First-principles data

Formula & Case & Method & Remark & Result \\
\hline
methylated a-SiO$_2$ slab modeling SiOCH, bearing 2.8 Si-CH$_3$ groups and 1.4 OH groups per nm² & reaction O-H* + SiH2(NEt2)2 → O-SiH2(NEt2)* + HNEt2 (SiH2(NEt2)2 = bis(diethylamino)silane), 1.45 nm² periodic slab model & optB88-vdW//r2SCAN+rVV10 & r2SCAN+rVV10 missed its lab check on barriers; a higher saddle may lie on the way; one patch of a glass that a learned potential made; the slab may have a lower form & energy barrier with respect to the adsorbed state 0.41 eV; ΔE‡ relative to the separated reactants -0.88 eV \\
H-Si(111) surface with each top Si atom singly terminated & etch step (*Si)GeH(OH)2 + HCl(g) → *SiH + GeHCl(OH)2(g) (HCl breaking the last Ge-Si back bond), lateral cell size: 1.15 nm² & rev-vdW-DF2//r2SCAN+rVV10 & r2SCAN+rVV10 missed its lab check on barriers & reaction barrier measured from the adsorbed initial state 1.50 eV; saddle-point energy relative to the separated-reactant asymptote 1.12 eV; ΔE‡_rev (adsorbed products → TS) 1.57 eV \\